First-principles data

compound  space group  system  method  remark  isotropic ¹⁷⁷Hf hyperfine coupling a [MHz]  axial ¹⁷⁷Hf hyperfine coupling b (A∥ = a + 2b) [MHz]
m-hafnium(IV) oxide  -  C atom occupying an O lattice site next to a Nb atom occupying a Hf lattice site (C_O–Nb_Hf), charge 0, spin 1/2, on the O site with 4 Hf at a mean 2.20 Å, about C1 symmetry, nucleus: Hf with 6 O at 2.03 to 2.25 Å and 1 C at 2.37 Å, 2.37 Å from the atom with the most spin  DFT-HSE06  hardly checked against measurements for such a metal; this charge is never the stable one; the isotropic part lacks core polarization  73.6  11.9
HfZrO4  Pc  C on O's site next to W on Hf's site, polar orthorhombic phase, Hf and Zr in alternate (001) planes, charge +1, spin 1/2, on the O site with 2 Hf and 1 Zr at a mean 2.11 Å, about C1 symmetry, nucleus: Hf with 6 O at 2.03 to 2.23 Å and 1 C at 2.36 Å, 2.36 Å from the atom with the most spin  r2SCAN on HSE06 geometries  hardly checked against measurements for such a metal; this charge is never the stable one; the isotropic part lacks core polarization  -13.2  -0.65